Calculated properties

## Si3N4/Al0.25Ga0.75N (polar faces), N atom (bonded to 3 Ga at 1.86 to 1.88 Å; 4.0 Å from the defect's centre; 0.8 Å into the Al0.25Ga0.75N from the interface at the N face (000-1) of Al0.25Ga0.75N) at a Si dangling bond (backed by three N) (charge -1; 1.0 Å into the amorphous Si3N4 from the interface at the N face (000-1) of Al0.25Ga0.75N) in a stack
r²SCAN ΔSCF on HSE06 geometries results
remark: atoms' shifts narrowly missed their lab check; one small model of the interface
change in the same atom's N 1s binding energy on introducing the defect: -0.38 eV

## amorphous SiO2 with 4.1 OH per nm², N atom (in a molecule with no bond to the surface; bonded to 2 C and Sn; one of 3 alike) of intact adsorbed Sn(NMe2)4, coverage 0.69 per nm²
HSE06 ΔSCF on r²SCAN+rVV10 geometries results
remark: not checked against measurements; one small patch, and a learned potential made the glass; the surface is metastable, as it has a lower form; at best metastable, as a reacted form is lower
N 1s binding energy shift with respect to N bound to 2 C and one Sn in gas-phase TDMASn: 0.70 eV

## wurtzite aluminum nitride, (H_i–Mg_Al) defect complex, charge 0, atom: N with 3 Al at 1.84 to 1.85 Å and 1 Mg at 2.01 Å, 2.0 Å from the defect
PBEsol ΔSCF on r²SCAN geometries results
remark: such values missed their lab check
N 1s BE shift vs. pristine crystal: -0.63 eV

## β-silicon nitride (No. 176), (P_Si–Ge_Si) defect complex, charge -1, atom: N with 1 Si at 1.73 Å, 1 P at 1.74 Å and 1 Ge at 1.83 Å, 1.7 Å from the defect
r²SCAN ΔSCF results
remark: such values missed their lab check
N 1s XPS chemical shift vs. the equivalent site in the defect-free crystal: -0.47 eV
N 1s core-level binding energy shift relative to the average over N sites in the perfect crystal: -0.37 eV
initial-state contribution to the N 1s core-level shift relative to the same site in the perfect crystal: -0.05 eV
final-state term of the N 1s CLS (referenced to the equivalent site in the defect-free bulk): -0.42 eV

## pristine Ru(0001), N atom (in C6H14NSi; bonded to 2 C and Si) of reacted SiH3(NiPr2) (split into C6H14NSi (on Ru) and 3 × H (on Ru)), coverage 0.99 per nm²
RPBE ΔSCF on r²SCAN+rVV10 geometries results
remark: not checked against measurements; other products may be lower
ΔBE(N 1s) vs. N bonded to 2 C and Si in SiH3(NiPr2)(g) (adsorbate-free surface work function added): -0.88 eV

## amorphous HfO2 with 6.7 OH per nm², N atom (bonded to 2 H and C, and to Hf of the surface) of intact adsorbed BuNH2, coverage 0.84 per nm²
r²SCAN ΔSCF on r²SCAN+rVV10 geometries results
remark: not checked against measurements; one small patch, and a learned potential made the glass
core-level N 1s binding-energy shift (relative to N bonded to 2 H and C in gaseous BuNH2): -0.24 eV
initial-state part of the N 1s shift (relative to N bonded to 2 H and C in gaseous BuNH2): 1.35 eV
final-state (screening) part of the N 1s shift (relative to N bonded to 2 H and C in gaseous BuNH2): -1.59 eV

## Si(100)-(2×1), with one H on each dimer atom, N atom (in N2, which has no bond to the surface; bonded to N; one of 2 alike) of reacted N2O (split into N2 (with no bond to the surface) and O (on Si)), coverage 0.85 per nm²
HSE06 ΔSCF on r²SCAN+rVV10 geometries results
remark: not checked against measurements; other products may be lower; less sure, as electrons probably drifted into a level that the hole pulls down; a charge-transfer final state, so the main line may lie higher
N 1s binding energy shift relative to N bonded to N in gas-phase N2O: -2.26 eV

## clean (-111)-oriented monoclinic ZrO2 surface, N atom (bonded to 2 C and Hf, and to Zr of the surface; one of 2 alike) of intact adsorbed Hf(NEtMe)4, coverage 0.75 per nm²
HSE06 ΔSCF on r²SCAN+rVV10 geometries results
remark: not checked against measurements
N 1s core-electron binding energy (CEBE) relative to that of N with 2 C and one Hf as bonded neighbors in the free TEMAH molecule: -0.19 eV

## BN (F-43m), O on N's site next to interstitial H, charge 0, atom: N with 4 B at 1.53 to 1.59 Å, 1.9 Å from the defect
r²SCAN ΔSCF results
remark: such values missed their lab check
N 1s BE shift vs. pristine crystal: -0.20 eV
initial-state contribution to the N 1s core-level shift relative to the perfect crystal: -0.18 eV
screening contribution to the N 1s binding-energy shift with respect to the pristine crystal: -0.02 eV

## sinoite (disilicon dinitride oxide), (H_i–Va_Si) defect complex, charge -3, atom: N with 2 Si at 1.62 Å, 1.8 Å from the defect
r²SCAN ΔSCF results
remark: such values missed their lab check
N 1s BE shift vs. pristine crystal: -4.52 eV
initial-state contribution to the N 1s core-level shift relative to the perfect crystal: -4.36 eV
screening contribution to the N 1s binding-energy shift with respect to the pristine crystal: -0.16 eV

## wurtzite GaN (P63mc), Zn on Ga's site next to a vacancy of N, charge +2, atom: N with 3 Ga at 1.90 to 1.94 Å and 1 Zn at 1.94 Å, 1.9 Å from the defect
PBEsol ΔSCF on r²SCAN geometries results
remark: such values missed their lab check
N 1s BE shift vs. pristine crystal: 0.42 eV

## clean Si-Co-Si trilayer-terminated CoSi2(111), N atom (in C8H24N4Ta; bonded to 2 C and Ta; one of 3 alike) of reacted Ta(NMe2)5 (split into C8H24N4Ta (on Co and Si) and C2H6N (on Si)), coverage 0.91 per nm²
r²SCAN ΔSCF on r²SCAN+rVV10 geometries results
remark: not checked against measurements; other products may be lower
shift in nitrogen 1s binding energy from the mean value for inequivalent nitrogen atoms bonded to 2 C and Ta in gaseous pentakis(dimethylamino)tantalum, after addition of the adsorbate-free surface's work function: 0.43 eV
initial-state part of the N 1s shift (relative to N bonded to 2 C and Ta in gaseous Ta(NMe2)5, the mean over its unlike such atoms, after adding the adsorbate-free surface's work function): 2.56 eV
final-state (screening) part of the N 1s shift (relative to N bonded to 2 C and Ta in gaseous Ta(NMe2)5, the mean over its unlike such atoms, after adding the adsorbate-free surface's work function): -2.13 eV

## Si3N4/GaN (polar faces), N atom (bonded to 3 Si at 1.66 to 1.78 Å; 2.6 Å from the defect's centre; 4.5 Å into the amorphous Si3N4 from the interface at the Ga face (0001) of GaN) at an N vacancy (charge +1; 5.5 Å into the amorphous Si3N4 from the interface at the Ga face (0001) of GaN) in a stack
r²SCAN ΔSCF on HSE06 geometries results
remark: atoms' shifts narrowly missed their lab check; one small model of the interface; includes this model's interface dipole
N 1s core-level shift (CLS) from the mean binding energy inside the GaN in the absence of the defect: 0.09 eV

## bare a-InGaZnO4 surface, N atom (in C10H30N5Ta; bonded to 2 C and Ta; one of 3 alike) of reacted Ta(NMe2)5 (split into C8H24N4Ta (on Ga and O) and C2H6N (on Ga)), coverage 0.86 per nm²
HSE06 ΔSCF on r²SCAN+rVV10 geometries results
remark: not checked against measurements; one small patch, and a learned potential made the glass; other products may be lower
core-level N 1s binding-energy shift (relative to N bonded to 2 C and Ta in gaseous Ta(NMe2)5, the mean over its unlike such atoms): 1.02 eV

## clean (110) surface of RuAl, N atom (bonded to 3 C and Al) of intact adsorbed AlH3(NMe3), coverage 1.00 per nm²
RPBE ΔSCF on r²SCAN+rVV10 geometries results
remark: not checked against measurements; partly dissociated, with a bond stretched by over 18%; the hole is probably overscreened in this small cell
core-level N 1s binding-energy shift (relative to N bonded to 3 C and Al in gaseous AlH3(NMe3), after adding the adsorbate-free surface's work function): -0.86 eV

## half-monolayer (2×1) phase of O in triply coordinated sites on Mo(110), N atom (bonded to 3 C, and to Mo of the surface) of intact adsorbed NMe3, coverage 0.89 per nm²
RPBE ΔSCF on r²SCAN+rVV10 geometries results
remark: not checked against measurements
core-level N 1s binding-energy shift (relative to N bonded to 3 C in gaseous NMe3, after adding the adsorbate-free surface's work function): -0.12 eV

## orthorhombic Hf0.5Zr0.5O2 between TiN(111) electrodes with 5.6 more O per nm², N atom (bonded to 6 Ti at 2.04 to 2.10 Å; 3.0 Å from the defect's centre; 1.1 Å into the electrode from the electrode's outer plane that the polarization points towards) at O on N's site (1.1 Å into the electrode from the electrode's outer plane that the polarization points towards) in a stack
r²SCAN ΔSCF results
remark: atoms' shifts narrowly missed their lab check; one small model of the interface; the oxide has a head-to-head domain wall
change in the same atom's N 1s binding energy on introducing the defect: 0.20 eV

## pristine Ir(111), N atom (bonded to N) of intact adsorbed N2, coverage 0.98 per nm²
RPBE ΔSCF on r²SCAN+rVV10 geometries results
remark: not checked against measurements
shift in the nitrogen 1s binding energy with respect to nitrogen bonded to nitrogen in gaseous N2, once the adsorbate-free surface's work function is added: -5.52 eV

## (111) surface of TiN with a full oxygen overlayer where the next nitrogen layer would lie and hydrogen on every third oxygen atom, N atom (in a molecule with no bond to the surface; bonded to H and 3 C; donating an H bond to O) of intact adsorbed NMe3, coverage 1.08 per nm²
PBEsol ΔSCF on r²SCAN+rVV10 geometries results
remark: not checked against measurements; an idealized termination; the hole is probably overscreened in this small cell; a charge-transfer final state, so the main line may lie higher
core-level N 1s binding-energy shift (relative to N bonded to 3 C in gaseous NMe3, after adding the adsorbate-free surface's work function): 1.32 eV

## hydroxylated α-Al2O3(0001), with 15.3 bridging OH per nm², N atom (in C8H24N4Ta; bonded to 2 C and Ta; accepting an H bond from O; one of 4 alike) of the adsorbed product of the step O-H* + Ta(NMe2)5 → O-Ta(NMe2)4* + HNMe2, coverage 0.73 per nm²
r²SCAN ΔSCF on r²SCAN+rVV10 geometries results
remark: not checked against measurements; the product may have lower forms
core-level N 1s binding-energy shift (relative to N bonded to 2 C and Ta in gaseous Ta(NMe2)5, the mean over its unlike such atoms): -1.11 eV
initial-state part of the N 1s shift (relative to N bonded to 2 C and Ta in gaseous Ta(NMe2)5, the mean over its unlike such atoms): -0.40 eV
final-state (screening) part of the N 1s shift (relative to N bonded to 2 C and Ta in gaseous Ta(NMe2)5, the mean over its unlike such atoms): -0.71 eV

## Si3N4-on-silicon system with (111) substrate orientation, N atom (bonded to 3 Si at 1.80 to 1.88 Å; 1.0 Å into the amorphous Si3N4 from the interface) in a stack
PBEsol ΔSCF on HSE06 geometries results
remark: atoms' shifts narrowly missed their lab check; one small model of the interface
E_B − ⟨E_B⟩ for N 1s (average taken inside the amorphous Si3N4): -0.04 eV
initial-state N 1s core-level shift with respect to the average line position inside the a-Si3N4: 0.80 eV
electronic relaxation contribution to the N 1s BE shift from the average over interior nitrogen atoms of the amorphous Si3N4: -0.84 eV

## 4H-SiC(0001), with one OH on each top Si atom, N atom (in C6H18HfN3; bonded to 2 C and Hf; accepting an H bond from O; one of 3 alike) of the adsorbed product of the step O-H* + Hf(NMe2)4 → O-Hf(NMe2)3* + HNMe2, coverage 1.02 per nm²
HSE06 ΔSCF on r²SCAN+rVV10 geometries results
remark: not checked against measurements; an idealized termination; the product may have lower forms
N 1s BE shift from N attached to 2 C and one Hf in TDMAHf vapor: -0.68 eV